formula; symmetry; case; functional; remark; formation energy E_f [eV]
Mg2BaAs2; I4/mmm; neutral lithium at an interstitial site (Li_i), 45-atom cell, μi = μi(pure element); OFR2; doubtful: it includes the strain energy of another functional's geometry; 1.10
Mg2Rh; Cmcm; neutral N interstitial, 36-atom cell, Mg-rich; MS-PBEl; doubtful: it includes the strain energy of another functional's geometry; 0.62
SnSi5C2Ge4; P3m1; neutral Ge vacancy (site 2 of 4), 36-atom cell, from the pure elements; r2SCAN+SOC; -; 2.83
Ba2SeH2; P-3m1; neutral hydrogen vacancy (V_H), 30-atom cell, μi = μi(pure element); GGA-PBEsol; -; 1.01
Ba3Ti2PbO9; P-3m1; neutral Ba interstitial, 30-atom cell, from the pure elements; SevenNet-0+D3(BJ) (machine-learned potential); -; 3.76
Ti2ZrMoC4; R3m; neutral Mo-on-Zr antisite, 32-atom cell, from the pure elements; GGA-PBEsol; -; 1.78
monteponite (CdO); -; neutral native oxygen interstitial (O_i), O-rich case, periodic cell with 32 atoms; GGA-PBEsol; -; 1.51
Sr2AuAl; R3m; neutral Al-on-Au antisite, 52-atom cell, from the pure elements; r2SCAN+SOC; doubtful: it includes the strain energy of another functional's geometry; 1.28
InZn4Pt3La2; P-4m2; neutral indium-on-lanthanum antisite (In_La), 30-atom cell, μi = μi(pure element); PET-MAD-S 1.6 (machine-learned potential); -; 2.55
NiPd2VGe2; P-4m2; neutral palladium-on-vanadium antisite (Pd_V), 24-atom cell, μi = μi(pure element); HSE; doubtful: it includes the strain energy of another functional's geometry; -1.03
AlIn3N3P; P3m1; neutral native nitrogen interstitial (N_i), 32-atom cell, μi = μi(pure element); GGA-PBEsol; -; 0.72
Ga2Ba4O; P2_1/m; neutral gallium vacancy (V_Ga) (6-fold site), 28-atom cell, μi = μi(pure element); GGA-PBEsol; -; 1.00
Ga6InP7; Imm2; neutral phosphorus vacancy (V_P) (site 4 of 4), 28-atom cell, μi = μi(pure element); HSE; doubtful: it includes the strain energy of another functional's geometry; 3.04
Rh8ZrSb2; Immm; neutral antimony vacancy (V_Sb), 33-atom cell, μi = μi(pure element); HSE; doubtful: it includes the strain energy of another functional's geometry; 5.16
Bi3Sn3Cu5Au; P3m1; neutral native gold interstitial (Au_i), 36-atom cell, μi = μi(pure element); MACE-MPA-0 (machine-learned potential); -; -0.16
Na5H4F; R-3m; neutral lithium at an interstitial site (Li_i), 40-atom cell, μi = μi(pure element); vdW-DF3-opt1; doubtful: it includes the strain energy of another functional's geometry; 2.16
CaF2; P-62m; neutral calcium vacancy (V_Ca) (site 1 of 2), F-rich case, periodic cell with 27 atoms; r2SCAN+D3(BJ); -; 2.52
SnHf2Sb3; P-4m2; neutral carbon at an interstitial site (C_i), 24-atom cell, μi = μi(pure element); HSE; doubtful: it includes the strain energy of another functional's geometry; 1.60
SnPbLa2O6; R3; neutral lead vacancy (V_Pb), 40-atom cell, μi = μi(pure element); r²SCAN; -; 2.55
Ag6Ca5Sr; P2/m; neutral strontium-on-calcium antisite (Sr_Ca) (site 2 of 3), 24-atom cell, μi = μi(pure element); GGA-PBEsol; -; 0.14
Al3Ga2In2As7; Cm; neutral arsenic vacancy (V_As) (site 2 of 7), 56-atom cell, μi = μi(pure element); r²SCAN; doubtful; 2.47
CdPb6Te7; I4/mmm; neutral cadmium-on-lead antisite (Cd_Pb) (site 1 of 3), 28-atom cell, μi = μi(pure element); HSE; doubtful: it includes the strain energy of another functional's geometry; 0.18
ScNa2SbTe4; P2/m; neutral tellurium-on-antimony antisite (Te_Sb), 32-atom cell, μi = μi(pure element); r²SCAN; doubtful; 1.46
AgAu5; P4/mmm; neutral gold vacancy (V_Au) (site 2 of 3), Ag-rich case, periodic cell with 24 atoms; HSE; doubtful: it includes the strain energy of another functional's geometry; 0.54
IrTiGe; P-6m2; neutral carbon at an interstitial site (C_i), 36-atom cell, μi = μi(pure element); r2SCAN+SOC; doubtful: it includes the strain energy of another functional's geometry; 1.72
In3GaN2As2; Cmm2; neutral As-on-N antisite, 32-atom cell, from the pure elements; LDA; doubtful: it includes the strain energy of another functional's geometry; -0.81
Ag3FrS2; P-3m1; neutral sulfur vacancy (V_S), 36-atom cell, μi = μi(pure element); BEEF-vdW; doubtful: it includes the strain energy of another functional's geometry; 1.96
ordered VSnS1.5Se2.5; -; neutral sulfur vacancy (Vac_S) (site 1 of 3) in a sheet, 36-atom cell, μi = μi(pure element); HSE; doubtful: it includes the strain energy of another functional's geometry; -2.69
Zr2Hf6C3N5; Cm; neutral carbon vacancy (V_C) (site 3 of 3), 48-atom cell, μi = μi(pure element); GGA-PBEsol; -; 1.52
Nb3Ti5C4; Cm; neutral titanium vacancy (V_Ti) (site 3 of 4), 24-atom cell, μi = μi(pure element); SOGGA; doubtful: it includes the strain energy of another functional's geometry; 4.70
PdPbO2; Imma; neutral oxygen vacancy (V_O), 32-atom cell, μi = μi(pure element); r²SCAN; -; 2.94
Zr2TiMo3N6; P312; neutral Zr vacancy (site 1 of 2), 36-atom cell, from the pure elements; r²SCAN; -; 2.82